Simulation summary

amorphous InGaZnO4 of low density (4.75 g/cm³), O atom (bonded to 2 Ga and 1 Zn; 3.38 Å from the defect) at an O vacancy holding one H (charge +1; as H on metal; the missing O was bonded to 3 In; nearest metals In at 2.0 Å, In at 2.2 Å, In at 2.3 Å, Ga at 3.2 Å and Zn at 3.6 Å); HSE06 on r²SCAN geometries (remark: such values missed their lab check; a learned potential made the glass); ¹⁷O quadrupole coupling constant (C_Q): 5.85 MHz
SiH4/C54-TiSi2(111) (Si termination, Cl precoverage 10.3 nm⁻²), slab area 1.36 × 10⁻¹⁴ cm² per cell; RPBE//rev-vdW-DF2 (remark: the same calculation in rev-vdW-DF2 missed its lab check on clean surfaces; the surface itself rearranges; the layer rearranges into a lower form than its reference; a pose with a barely broken bond is lower; an adsorbed state may be short-lived; the layer has a lower arrangement that the search missed; may include a further rebuilding of the surface); ΔΔE_ads vs. clean surface (positive = weaker binding): 0.01 eV
Mg (magnesium metal) (#229); DFT-HSE06 (remark: not checked against measurements; the lattice has imaginary phonons at 295 K in one or more functionals); spin-summed Fermi surface area: 35.3 Å⁻²; average carrier speed at the Fermi level: 13.9 ×10⁵ m/s; N(E_F): 0.367 states/(eV atom)
RhSi (Pnma), interstitial Si; RPBE + transition-state theory with r²SCAN vibrations (remark: the same calculation in r2SCAN missed its lab check on diffusion in compounds; a lower path may exist); log10 D_d ∥ a (defect diffusivity in cm²/s, T = 300 °C): -13.6
F2 on Si0.5Ge0.5(100)-(2×1):H, one H on every dimer atom, coverage 0.82 per nm², reacted: split into 2 × F (on Si), 1 F-F bond opened; HSE06-D3//r²SCAN+rVV10 (remark: not checked against measurements; one random arrangement of the alloy); adsorption energy with surface reaction, referenced to the gas-phase molecule (exothermic negative): -7.97 eV
CH3CCH* on Co(0001); detailed balance with unit sticking on optB88-vdW//rev-vdW-DF2 (remark: the same calculation in rev-vdW-DF2 missed its lab check on binding energies); desorption rate constant at 200 °C, log10(k/s⁻¹): -10.5; desorption rate constant at 300 °C, log10(k/s⁻¹): -5.7; desorption rate constant at 400 °C, log10(k/s⁻¹): -2.3
H2S/α-Al2O3(1-102) adsorption system, bare surface, non-dissociative adsorption, θ = 0.82 nm⁻²; r²SCAN+rVV10 (remark: at best metastable, as a reacted form is lower in r2SCAN+rVV10); shortest bond from adsorbate S to surface Al: 2.49 angstrom; largest Δd(S-H) on adsorption: 0.005 angstrom
the reaction RuCp(CO)* → Ru(Cp)* + CO* on Ru(10-11); optB88-vdW//rev-vdW-DF2 (remark: the same calculation in rev-vdW-DF2 missed its lab check); transition-state energy relative to the adsorbed reactant: 0.35 eV
beta-trisilicon tetranitride, B–Ti defect pair (B_Si–Ti_Si), charge -1, Cs symmetry, atom: the defect's B, with 4 N as neighbours; DFT-r2SCAN; largest wavenumber from the one-atom partial Hessian (rest of the lattice frozen): 732 cm-1; second-highest vibrational wavenumber from the single-atom partial Hessian (all other atoms frozen): 728 cm-1; Einstein wavenumber along the softest principal axis (all other atoms fixed): 612 cm-1
amorphous 2:1:1 indium-gallium-zinc oxide, O atom (neighbours Zn at 1.86 Å (which has 3 O), In at 2.19 Å (5 O), In at 2.28 Å (5 O), In at 2.47 Å (6 O); 3.86 Å from the defect) at an O vacancy (charge 0; the missing O was bonded to 3 In and 1 Ga; nearest metals In at 1.5 Å, In at 1.9 Å, Ga at 2.4 Å, In at 2.8 Å and Zn at 3.2 Å); r²SCAN with half a core hole (remark: such values missed their lab check; a learned potential made the glass; includes a lasting rearrangement of the glass); defect-induced shift of the same atom's O K-edge onset: 0.11 eV; centre-of-gravity shift of the O K-edge absorption spectrum with respect to the same atom in the defect-free cell: -0.64 eV
amorphous 5:1:6 indium-gallium-zinc oxide, O atom (bonded to 1 In and 2 Zn; 2.84 Å from the defect) at an O vacancy (charge 0; the missing O was bonded to 4 In; nearest metals In at 1.5 Å, In at 2.1 Å, In at 2.2 Å, In at 2.6 Å and Zn at 3.7 Å); LAK on r²SCAN geometries (remark: such values missed their lab check; a learned potential made the glass); ¹⁷O quadrupole coupling constant (C_Q): -5.38 MHz
C6* chain formation from the C6* ring on silicon-terminated CoSi2(111), chain-C6: a chain of bare carbon atoms, ring-C6: a ring of bare carbon atoms; optB88-vdW//rev-vdW-DF2 (remark: not checked against measurements; the surface itself rearranges); energy change of the surface reaction, each species adsorbed on its own: -1.71 eV
reaction Al(CH3)3* → Al(CH3)2* + CH3* on Al-terminated θ-CuAl2(001) precovered with 2.2 hfac per nm², 1.83 nm² cell, hfac: hexafluoroacetylacetonate; harmonic transition-state theory on RPBE//rev-vdW-DF2 (remark: the layer rearranges into a lower form than its reference; the surface itself rearranges; counts from the reactant's rearranged layer; the search may have missed a lower arrangement of the layer; may be too fast, as any rise to the separated fragments isn't counted; the reactant is unbound in this method, so this means little); log10 of the rate constant of the forward reaction in s⁻¹ at 200 °C: -3.7; log10 of the rate constant of the forward reaction in s⁻¹ at 300 °C: -1.2; log10 of the rate constant of the forward reaction in s⁻¹ at 400 °C: 0.5
amorphous 5:1:3 indium-gallium-zinc oxide, O atom (bonded to 1 In and 3 Zn at 1.91 to 2.35 Å), defect-free, melt-quenched sample 2; r²SCAN with semicore states (remark: such values missed their lab check; a learned potential made the glass); ¹⁷O quadrupole coupling constant (C_Q): -1.60 MHz
monoclinic (P21/c) Hf0.5Zr0.5O2 with Ga on 6.25% of the cation sites and compensating vacancies on 1.56% of the O sites, clamped to the polar phase's (001) plane at -1% biaxial strain, in its own lowest orientation, one quasi-random Hf15Zr15Ga2O63 cell; DFT (LDA) (remark: not checked against measurements); energy referenced to the polar Pca21 film: -28.6 meV per formula unit
gas-phase dissociation Mo(iPrCp)H⁻ → MoH + iPrCp⁻; ωB97M-V//ωB97X-D3(BJ) (remark: not checked against measurements; a ground state's spin is unsure); dissociation energy at 0 K: 2.24 eV
polar orthorhombic (Pca21) ZrO2 with Ce on 6.25% of the cation sites, with the dopants filling adjacent cation planes in turn, normal to the polar phase's c axis, stress-free, Zr30Ce2O64 cell, uniform polarization reversal through the tetragonal structure; r²SCAN+rVV10 (remark: this method missed its lab check; real films switch at far lower fields); intrinsic coercive field from max. dE/dP along the path, forward switching: 8.2 MV/cm; backward intrinsic coercive field (maximum-slope estimate from the switching path): 8.3 MV/cm
monoclinic hafnium dioxide (#14), N–vacancy defect pair (N_O–V_O), charge 0, spin 1/2, on the O site with 4 Hf at a mean 2.20 Å and the O site with 3 Hf at a mean 2.08 Å, about C1 symmetry, nucleus: N with 4 Hf at 2.08 to 2.20 Å, part of the defect, 4.38 Å from the atom with the most spin; DFT-HSE06; nitrogen-14 hyperfine interaction tensor eigenvalue closest to zero: 1.71 MHz; ¹⁴N principal hyperfine coupling constant (middle by magnitude): 1.90 MHz; largest-magnitude principal value of the ¹⁴N hyperfine tensor: 7.26 MHz; core spin-polarisation contribution to the ¹⁴N Fermi contact term: -1.28 MHz
clean NiAl(110) surface after uptake of 8.7 H atoms/nm², periodic surface cell, 0.92 nm² in area; r²SCAN+rVV10 (remark: this method missed its lab check on level shifts); WF: 4.33 eV; work function shift with respect to the unmodified surface: -0.55 eV
Ge (germanium) (#227), ordered substitutional alloy with Pb occupying 1/16 of the Ge sites, modeled as electrically neutral Ge15Pb in a F-43m cell; DFT-r2SCAN; lattice constant a_avg expressed for the parent unit cell: 5.765 angstrom; (V_alloy − V_host) per Pb atom: 16.6 Å³
the reaction Ta(NH3)Br4* → TaBr4* + NH3* on N-terminated ε-TaN(10-11); harmonic transition-state theory on optB88-vdW//rev-vdW-DF2 (remark: the same calculation in rev-vdW-DF2 missed its lab check on barriers); log10 of the rate constant of the forward reaction in s⁻¹ at 200 °C: 0.4; log10 of the rate constant of the forward reaction in s⁻¹ at 300 °C: 2.7; log10 of the rate constant of the forward reaction in s⁻¹ at 400 °C: 4.3; base-10 logarithm of the per-site reverse rate constant in s⁻¹ at 300 °C and unit coverages: -6.2
OH-terminated amorphous SiO2 (4.1 OH nm⁻²), etch step (*O)3SiF + HCl(g) + H2O(g) → (*O)2SiClF + *OH + H2O(g) (HCl breaking the Si-O back bond, with H2O as the proton's relay), at the Si atom initially bonded to one F (1.58 Å) and three O (1.60, 1.61, 1.63 Å), 1.63 Å bond cleaved, 1.45 nm² surface cell; transition-state theory on HSE06-D3(BJ)//r²SCAN+rVV10 with a CCSD(T) cluster correction (remark: r2SCAN+rVV10 missed its lab check on barriers; a lower path may exist; one patch of a glass that a learned potential made; one site of one small amorphous model; the reference surface relaxed to a lower form; the surface is metastable, as it has a lower form); log10 k (k in s⁻¹, reaction from the adsorbed state, 25 °C): -7.9; log10 k (k in s⁻¹, reaction from the adsorbed state, 250 °C): 1.0; log10 k (k in s⁻¹, reaction from the adsorbed state, 600 °C): 5.8
[RuF3(OH)2(H2O)]2− in water, spin-1/2 octahedral complex; ωB97M-V/SMD//B3LYP-D4 with no outer waters; min. Ru-F Wiberg bond order (WBO): 0.33; maximum Ru–F Wiberg bond index: 0.36; WBI(Ru–OH): 0.56; WBI for the Ru–O_water bond: 0.26
one In atom on a substrate-free 1H-MoTe2 single layer with an isolated Te vacancy in the upper atomic plane of Te, at the site where it settles coming from above, 62 atoms per repeat unit of the sheet; r²SCAN+rVV10; HOMO level, with the atom-side vacuum level as zero: -5.04 eV; LUMO energy referenced to vacuum at the atom-bearing face: -4.18 eV
Br⁻ formation from gaseous BBr2I by electron-induced ion-pair dissociation, leaving BBrI⁺; PBE0-D3(BJ)//ωB97X-D3(BJ) (remark: not checked against measurements); thermochemical reaction threshold ΔE(0 K): 7.93 eV
wurtzite Al0.67Sc0.33N containing 2.08 at.% boron relative to total cations, σ = 0, single SQS configuration, Al31Sc16BN48; DFT-r2SCAN (remark: the same calculation in r2SCAN+rVV10 missed its lab check); kt2 (electromechanical coupling): 20.7 %
gaseous CrF4; ωB97M-V//PBE0-D3(BJ); ground-state spin multiplicity: 3
surface dissociation step Al(CH3)3Cl* + * → Al(CH3)3* + Cl* on Al/Rh-terminated RhAl(110); optB88-vdW//rev-vdW-DF2 (remark: the same calculation in rev-vdW-DF2 missed its lab check; a pose with a barely broken bond is lower); transition-state energy relative to the adsorbed reactant: 0.14 eV
K + Ba system (two neutral atoms in free space), lowest electronic state found, relative to the separated-atom limit; scalar-relativistic CCSD(T) (remark: not checked against measurements); interaction energy ΔE_int at 2.6 Å: 2.155 eV; interaction energy ΔE_int at 2.8 Å: 1.521 eV; interaction energy ΔE_int at 3 Å: 1.114 eV; interaction energy ΔE_int at 3.25 Å: 0.727 eV; interaction energy ΔE_int at 3.5 Å: 0.352 eV; interaction energy ΔE_int at 3.75 Å: 0.109 eV
gas-phase dissociation SiF(NMe2)3 → SiF(NMe2)2 + NMe2; PBE0-D3(BJ)//ωB97X-D3(BJ) (remark: not checked against measurements); bond dissociation energy at 0 K: 4.11 eV
single In atom on Se-deficient freestanding monolayer 1T-PtSe2, with a closest pair of Se atoms removed from the top and bottom surfaces; r²SCAN+rVV10 (remark: this method missed its lab check; may not be converged); E_b at the lowest-energy site, relative to the free atom (positive = bound): 3.49 eV; E_TS − E_free atom for penetration through the sheet: -2.54 eV; lowest-energy-site energy with respect to bulk indium: -0.85 eV; transition-state energy for passing through the sheet, relative to bulk In: 0.11 eV; lowest-energy-site energy with respect to an adatom on the pristine monolayer: -1.77 eV; saddle-point energy for permeation through the sheet, relative to an adatom on the pristine sheet: -0.81 eV
amorphous 3:1:1 indium-gallium-zinc oxide, O atom (bonded to 2 In and 1 Ga; 3.74 Å from the defect) at an O vacancy (charge 0; the missing O was bonded to 2 In and 1 Ga; nearest metals Ga at 1.6 Å, In at 1.9 Å, In at 2.6 Å, In at 3.5 Å and In at 3.7 Å); DFT-r2SCAN (remark: not checked against measurements; a learned potential made the glass; it may ionize in a larger cell; with the core hole its sign may differ); initial-state O 1s core-level binding energy shift relative to the O average in the defect-free film: -0.01 eV; initial-state oxygen 1s core-electron binding energy minus that of the same atom without the defect: 0.03 eV